compound	case	theory	remark	Co 2p3/2 XPS peak position on a Fermi-referenced binding-energy scale calibrated with one measured line [eV]
pristine Co(0001)	surface Co atom (bonded to H and 9 Co; level with the adsorbate-free surface's top heavy atom; one of 3 alike) beside reacted SiH2I2 (split into SiH (on Co), H (on Co) and 2 × I (on Co)), coverage 1.19 per nm²	RPBE ΔSCF on r2SCAN+rVV10 geometries	its lab check passed, but had no case like this; its calibration, in a metal, may not carry over; other products may be lower; about the mean of a spin-split line	778.13